When Pd2Pt2Cu3 [C2/m] is calculated with r2SCAN meta-GGA, the unscreened plasma energy of free electrons is 4.36 eV, the least unscreened plasma energy over polarisations is 3.89 eV, the plasmonic quality −ε1/ε2 at 633 nm is 0.66, the sunlight absorbed by an opaque piece is 29 %, the daylight through a 10 nm film is 23 % and the width of hyperbolic range is 0.00 eV.
When Ti2Mn2Ir2GaGe [P-4m2] is calculated with r2SCAN meta-GGA, the wavelength (dip in reflectance) is 470 nm and the reflectance (dip in reflectance) is 45 %.
When Sr3P (strontium phosphide) [Pnma] is calculated with r²SCAN+rVV10, the plasma frequency is 0.49 eV, the rms Fermi velocity is 1.82 ×10⁵ m/s, the resistivity times mean free path is 443 ×10⁻¹⁶ Ω m², the lowest plasma frequency is 0.33 eV, the highest plasma frequency is 0.67 eV and the resistivity times mean free path along best axis is 243 ×10⁻¹⁶ Ω m².
When intermetallic La4Au [I4/mmm] is calculated with r2SCAN meta-GGA, the volume is 33.9 Å³ per atom.
When Ca3RuO6 (calcium ruthenium oxide) [R-3] is calculated with r2SCAN meta-GGA, the electrons per atom (filled shells, Ru 4d) is 5.4, the band centre from the Fermi level (filled shells, Ru 4d) is -4.83 eV, the electrons per atom (filled shells, O 2p) is 5.1 and the band centre from the Fermi level (filled shells, O 2p) is -2.44 eV.
We ran r2SCAN meta-GGA on Zr2TiCo4As4 (zirconium titanium cobalt arsenide) [Pm] and found that its nearest neighbours (Co–As) is 2.32 Å, its nearest neighbours (Ti–As) is 2.56 Å and its nearest neighbours (Zr–Co) is 2.70 Å.
We ran r2SCAN meta-GGA on intermetallic TiNiCuIn [F-43m] and found that its electrons per atom (filled shells, Ti 3d) is 3.0, its band centre from the Fermi level (filled shells, Ti 3d) is -1.92 eV, its electrons per atom (filled shells, Ni 3d) is 8.9, its band centre from the Fermi level (filled shells, Ni 3d) is -1.93 eV, its electrons per atom (filled shells, Cu 3d) is 9.7 and its band centre from the Fermi level (filled shells, Cu 3d) is -3.51 eV.
When Ra3Tc2O7 (radium technetium oxide) [I4/mmm] is calculated with r2SCAN meta-GGA, the electrons per atom (filled shells, Tc 4d) is 4.9, the band centre from the valence band top (filled shells, Tc 4d) is -3.46 eV, the electrons per atom (filled shells, O 2p) is 5.1 and the band centre from the valence band top (filled shells, O 2p) is -3.46 eV.
When Ca3ZnO4 [P4/mmm] is calculated with r2SCAN meta-GGA, the gap slope with pressure is 33.6 meV/GPa, the calculated gap slope with log volume is -4.13 eV, the calculated least direct gap slope with log volume is -4.72 eV and the hydrostatic bulk modulus is 123 GPa.
We ran r²SCAN+rVV10 shifted to the HSE06 gap on C10H10N4O [P-1] and found that its refractive index at long wavelengths is 1.86, its electronic permittivity is 3.46, its refractive index at 589 nm is 1.93, its birefringence at long wavelengths is 0.565, its birefringence at 589 nm is 0.662 and its Abbe number is 16.
We ran r2SCAN meta-GGA on intermetallic MgHfIr2 [P4/mmm] and found that its formation energy is -0.86 eV per atom.
We ran r²SCAN+U on Rb2Ni(H2P2O7)2·2H2O [P-1] and found that its Curie Weiss temperature is -0.34 K.
When intermetallic Ti6ZnAl2 [C2/m] is calculated with r2SCAN meta-GGA, the elastic constant (C44) is 93.5 GPa, the elastic constant (C55) is 21.4 GPa, the elastic constant (C66) is 101 GPa, the elastic constant (C15) is -18.6 GPa, the elastic constant (C25) is 16.6 GPa and the elastic constant (C35) is -3.9 GPa.
We ran r2SCAN meta-GGA on Cs2Zn2F7 (cesium zinc fluoride) [Cmmm] and found that its formation energy is -2.52 eV per atom.
When intermetallic Pt2AgZn [R-3m] is calculated with r2SCAN meta-GGA, the elastic constant (C11) is 274 GPa, the elastic constant (C12) is 125 GPa, the elastic constant (C13) is 135 GPa, the elastic constant (C33) is 273 GPa, the elastic constant (C44) is 41.7 GPa and the elastic constant (C14) is 19.7 GPa.
We ran r²SCAN+rVV10 on CsIn2PuCl6 [P1] and found that its electron density of states mass is 20 m_e, its effective density of conduction states at 300 K is 2.2e+21 per cm³, its distance to the next conduction band of its spin is 0.05 eV, its distance to the conduction bottom of the other spin is 1.55 eV, its hole density of states mass is 22 m_e and its effective density of valence states at 300 K is 2.5e+21 per cm³.
We ran r2SCAN meta-GGA on PuAuAs2 (plutonium gold arsenide) [P4/nmm] and found that its volume is 20.6 Å³ per atom.
We ran r2SCAN meta-GGA on intermetallic Y6Ir2Ga [Immm] and found that its interband ε2 (3 eV) is 11 and its interband ε2 (5 eV) is 7.0.
We ran r2SCAN meta-GGA on intermetallic Pd4AgZn15 [P4/mmm] and found that its unscreened plasma energy of free electrons is 7.86 eV, its least unscreened plasma energy over polarisations is 7.22 eV, its lowest plasmon is 13.20 eV, its plasmonic quality −ε1/ε2 at 633 nm is 0.97, its sunlight absorbed by an opaque piece is 21 % and its daylight through a 10 nm film is 30 %.
We ran r2SCAN meta-GGA on intermetallic Sc2Zr3Rh2 [C2/m] and found that its colour CIELAB (L*) is 79, its colour CIELAB (a*) is -2, its colour CIELAB (b*) is 7 and its colour CIELAB (C*) is 7.
We ran r2SCAN meta-GGA on KTl4F5 (potassium thallium fluoride) [I4/m] and found that its volume is 21.4 Å³ per atom.
When BeSnSb2 (beryllium tin antimonide) [I-42d] is calculated with r²SCAN+rVV10 shifted to the HSE06 gap, the calculated onset above band gap is 1.06 eV, the onset of direct absorption at 10 per μm is 1.94 eV, the direct absorption at 589 nm is 22 per μm and the efficiency of an ideal solar cell 0.5 μm thick by direct absorption is 6.5 %.
When BiSnSe (bismuth tin selenide) [Cm] is calculated with r²SCAN+rVV10, the electrons per atom (filled shells, Bi 6s) is 1.8, the band centre from the Fermi level (filled shells, Bi 6s) is -11.00 eV, the electrons per atom (filled shells, Bi 6p) is 3.0, the band centre from the Fermi level (filled shells, Bi 6p) is -2.85 eV, the electrons per atom (filled shells, Sn 5s) is 1.8 and the band centre from the Fermi level (filled shells, Sn 5s) is -6.50 eV.
We ran r²SCAN+rVV10 on Bi2Sn3Se6 (bismuth tin selenide) [R-3m] and found that its electron effective mass is 0.22 electron masses.